{"compound": "monoclinic Pt3Si", "system": "silver substituting for platinum (site 2 of 3), 1 in 24", "method": "r²SCAN", "average DOS within approximately ±0.4 eV of the Fermi level [states/eV per atom]": 0.294}
{"compound": "UCu2As2", "space_group": "P-3m1", "method": "r²SCAN", "average DOS within approximately ±0.4 eV of the Fermi level [states/eV per atom]": 0.517, "spin polarization near EF [%]": 71.35, "highest spin magnetic moment among all atomic sites [μB]": 2.130}
{"compound": "BaMnPF", "space_group": "P4/nmm", "system": "neutral H interstitial, 32-atom cell", "method": "HSE06", "average DOS within approximately ±0.4 eV of the Fermi level [states/eV per atom]": 0.243, "spin polarization near EF [%]": 26.34, "M_tot per cell [μB]": 30.15, "highest spin magnetic moment among all atomic sites [μB]": 3.542}
{"compound": "La6GeSe5", "space_group": "#12", "method": "r²SCAN", "average DOS within approximately ±0.4 eV of the Fermi level [states/eV per atom]": 0.493}
{"compound": "Ni4Ti3", "space_group": "#148", "system": "platinum substituting for titanium, 1 in 12", "method": "r2SCAN+rVV10", "average DOS within approximately ±0.4 eV of the Fermi level [states/eV per atom]": 0.751}
{"compound": "Hf6TiN7", "space_group": "I4/mmm", "system": "Zr substituting for Hf (site 1 of 3), 16.7% Zr", "method": "r2SCAN+D3(BJ)-ATM", "average DOS within approximately ±0.4 eV of the Fermi level [states/eV per atom]": 0.326}
{"compound": "YLa2Mg", "space_group": "#12", "system": "tin substituting for magnesium, 1 in 8", "method": "v2-sregTM", "average DOS within approximately ±0.4 eV of the Fermi level [states/eV per atom]": 1.237}
{"compound": "BaNb6AgO9", "space_group": "Pmm2", "system": "middle pair", "method": "r²SCAN", "average DOS within approximately ±0.4 eV of the Fermi level [states/eV per atom]": 0.263, "defect–defect interaction energy (negative if attractive) [eV]": -0.196}
{"compound": "HfNb2C3", "space_group": "P-3m1", "method": "vdW-DF3-opt1", "average DOS within approximately ±0.4 eV of the Fermi level [states/eV per atom]": 0.311}
{"compound": "Pt3HfY2Si4", "space_group": "#115", "system": "neutral platinum monovacancy (8-fold site), 30-atom cell", "method": "r²SCAN", "average DOS within approximately ±0.4 eV of the Fermi level [states/eV per atom]": 0.334}
{"compound": "BiAu2Mg", "space_group": "#123", "system": "neutral bismuth monovacancy, 32-atom cell", "method": "HSE06", "average DOS within approximately ±0.4 eV of the Fermi level [states/eV per atom]": 0.298}
{"compound": "L12 Ni3Mn", "system": "cadmium substituting for manganese, 1 in 8", "method": "GGA-PBEsol", "average DOS within approximately ±0.4 eV of the Fermi level [states/eV per atom]": 1.192, "spin polarization near EF [%]": 11.58, "M_tot per cell [μB]": 33.22, "highest spin magnetic moment among all atomic sites [μB]": 3.118}